Task: estimate the r2SCAN + SOC result for HfSnO4 [I-4m2].
Answer: r2SCAN gap with the coupling 3.84 eV

Task: estimate the DFT (r2SCAN) result for intermetallic Pd$_2$AuBi$_2$ [C2/m, no. 12].
Answer: calculated band gap with spin-orbit coupling 0.00 eV

Q: What does DFT (r2SCAN) give for Mg6Pb2Ge [Immm]?
A: The electrons per atom (filled shells, Pb 6s) is 1.8, the band centre from the valence band top (filled shells, Pb 6s) is -9.36 eV, the electrons per atom (filled shells, Pb 6p) is 4.7, the band centre from the valence band top (filled shells, Pb 6p) is -2.43 eV, the electrons per atom (filled shells, Ge 4s) is 1.7 and the band centre from the valence band top (filled shells, Ge 4s) is -8.89 eV.

Q: What does r2SCAN+rVV10 give for Eu3TaAs3O [Pnma]?
A: The interband ε2 (0.5 eV) is 18, the interband ε2 (0.75 eV) is 12, the interband ε2 (1 eV) is 7.5, the interband ε2 (1.25 eV) is 4.5, the interband ε2 (1.5 eV) is 4.7 and the interband ε2 (2 eV) is 5.9.